Calculated properties

According to DFT-PBEsol, orthorhombic Pb₃Ge₃Si₂ (Pmm2) has a Debye temperature from elastic constants of 192.0 K.
According to hybrid DFT (HSE06), monoclinic GaCdAgSe₃ (Cm) has a calculated energy gap of 0.8 eV.
At the DFT-PBEsol level, tetragonal AlAgTe₂ (I4̄2d) (remark: doubtful) shows a low-frequency dielectric constant of 11.
At the r2SCAN+SOC level, Mg3Hf4Zr2 (P-1) shows a volume per atom of 23 Å³ per atom.
According to HISS+SOC, rhombohedral In₂Te (R3̄m) (at 6 GPa) has a density of electronic states g(E) within roughly 0.2 eV on either side of the Fermi level of 0.300 states/eV per atom.
According to hybrid DFT (HSE06), monoclinic GaAlAg₂Se₂Te₂ (C2) has a mean bond length between the Al site and its 4 nearest neighbours of 2.515 Å.
According to hybrid DFT (HSE06), rhombohedral PbRaSe₂ (R3̄m) (remark: without LO-TO splitting) has an ω_max(Γ) of 140 cm^-1.
According to HISS, tetragonal TaAs (I4₁md) (+1.5% uniaxial strain along [001], other dimensions held) has a calculated energy gap of 0.0 eV.
At the SevenNet-0 (machine-learned potential) level, orthorhombic Ni₂Rh₃Ca₂B₄ (Fmmm) shows a shear modulus (VRH average) of 46.98 GPa, a polycrystalline Young's modulus (Hill) of 128.3 GPa, a Poisson's ratio (Voigt–Reuss–Hill average) of 0.365, a longitudinal wave speed c_L in a polycrystal of 5.926 km s⁻¹, a polycrystalline transverse sound velocity of 2.731 km s⁻¹ and a Debye temperature from elastic constants of 387.9 K.
According to hybrid DFT (HSE06), hexagonal TiVGe (P6̄2m) has a calculated energy gap of 0.0 eV.
At the OFR2 level, tetragonal PbGeTe₄ (I422) (+1% biaxial strain in the (001) plane) shows a volume per atom of 30 Å³ per atom.
According to DFT (r2SCAN), IrPtSn4 (P4/mmm) has a volume per atom of 22 Å³ per atom.